Computed values

1. ordered Hf0.5Zr0.5O2 (112) (space group #88): r²SCAN surface formation energy 1.30 J/m2
2. ScSeS (space group #12): r²SCAN incompressibility 70 GPa
3. Sr5Ge2Te2 (space group #64): r2SCANh average volume per atom 33.1 Å3/atom
4. Ga2TiO5 (space group #14): HSE06 calculated smallest direct gap 5.16 eV, ρ_calc 5.03 g cm⁻³, formation energy with respect to competing phases 40 meV per atom
5. K6Cu3MnTa2Se4S8 (space group #70): r2SCANh calculated smallest direct gap 1.25 eV, calculated E_gap with SO coupling 1.20 eV, ρ_calc 3.64 g cm⁻³, formation energy with respect to competing phases 46 meV per atom
6. CdIn2GeN4 (space group #111): r2SCAN+rVV10 formation enthalpy -0.09 eV/atom
7. Bi2W3O12 (space group #15): HSE06 calculated bandgap energy 4.38 eV
8. HgHfSe2 (space group #164): r2SCAN+rVV10 formation enthalpy -1.10 eV/atom
9. TiSn4Ge3O12 (space group #122): r²SCAN incompressibility 46 GPa
10. Dy15SbO24 (space group #146): r²SCAN formation enthalpy -3.73 eV/atom
11. Cs2Cu4Te3S12 (space group #146): r2SCAN+rVV10 ρ_calc 3.50 g cm⁻³, formation energy with respect to competing phases 151 meV per atom, cohesive energy (E_coh) 3.20 eV/atom
12. CaIrGe3 (210) (space group #223): r²SCAN surface formation energy 1.01 J/m2